DFT results

GGA-PBE run on AlZnPdY [F4̄3m], on the lattice of ScPdZnAl finished: calculated bandgap = 0.0 eV
GGA-PBEsol run on NiPdPtCo [Pm], -0.5% biaxial strain in the (001) plane finished: density of states within about 0.2 eV of the Fermi energy = 1.245 states/eV per atom, spin polarization near the Fermi level = -63.23 %, largest local spin magnetic moment μ_spin = 1.889 Bohr magnetons, strain energy E_s = 0.592 meV atom⁻¹, mean in-plane stress (negative in compression) = -1.492 GPa
HSE run on AlInCu₂O₄ [C2/m], +0.5% biaxial strain in the (001) plane finished: calculated bandgap = 2.3 eV
PET-MAD-S 1.6 (machine-learned potential) run on silicon carbide (SiC) [R3̄m] (remark: doubtful: it includes the strain energy of another functional's geometry) finished: E_f = 0.5 eV/atom [experiment: SiC (phase not stated): formation enthalpy = -0.325 eV/atom (298 K)]
GFN1-xTB (tight binding) run on Ti₃HfO₈ [P4̄m2], +4.5% shear strain between [110] and [001] (remark: doubtful: the cells may differ in a second way, such as a distortion that only some of them made, so their differences needn't come from the stated change) finished: strain energy E_s = -4.077 meV atom⁻¹
SevenNet-0 (machine-learned potential) run on Li2IrReO6 [R3], -1% biaxial strain in the (0001) plane finished: cell volume per atom = 10 A^3/atom
EAM (force field) run on FePtNi6 [P4/mmm], -0.75% uniaxial strain along [001] finished: strain energy E_s = 0.165 meV atom⁻¹, uniaxial stress (+ tensile, − compressive) = -0.615 GPa
GGA-PBEsol run on Co4HfZrSi4 [C2/m], +1% biaxial strain in the (010) plane finished: density of states within about 0.2 eV of the Fermi energy = 0.505 states/eV per atom, strain energy E_s = 2.897 meV atom⁻¹, mean in-plane stress (negative in compression) = 3.531 GPa